Calculated properties

When the O atom (of those within 4 Å) whose 1s level changes most at an O vacancy (charge +2) in amorphous indium gallium oxide with an atomic In:Ga ratio of 3:1 is calculated with r2SCAN with half a core hole (remark: such values missed their lab check; a learned potential made the glass; some sites aren't minima in HSE06; some sites include a lasting rearrangement of the glass), the shift of the onset of the O K-edge absorption (relative to the same atom without the defect, mean over 35 sites) is -0.17 eV, the shift of the onset of the O K-edge absorption (relative to the same atom without the defect, lowest of 35 sites) is -0.84 eV, the shift of the onset of the O K-edge absorption (relative to the same atom without the defect, highest of 35 sites) is 0.53 eV, the scatter (1σ) of the shift of the onset of the O K-edge absorption (over 35 sites) is 0.31 eV, the shift of the onset of the O K-edge absorption (relative to the same atom without the defect, mean over the 7 sites where it's bonded to 2 In and 1 Ga) is -0.27 eV and the shift of the onset of the O K-edge absorption (relative to the same atom without the defect, mean over the 6 sites where it's bonded to 2 In and 2 Ga) is -0.05 eV.

We ran LAK with a full core hole on r2SCAN geometries on an O atom (neighbours Zn at 1.83 Å (which has 3 O), Zn at 1.97 Å (5 O), In at 2.04 Å (4 O); 2.59 Å from the defect) at an O vacancy (charge +2; the missing O was bonded to 1 In and 3 Zn; nearest metals Zn at 1.9 Å, Zn at 2.3 Å, Zn at 2.4 Å, In at 2.5 Å and In at 3.3 Å) in amorphous indium zinc oxide with an atomic In:Zn ratio of 2:1 (remark: such values missed their lab check; a learned potential made the glass) and found that its shift of the onset of the O K-edge absorption (relative to the same atom without the defect) is 0.11 eV and its shift of the centroid of the O K-edge absorption (relative to the same atom without the defect) is -0.30 eV.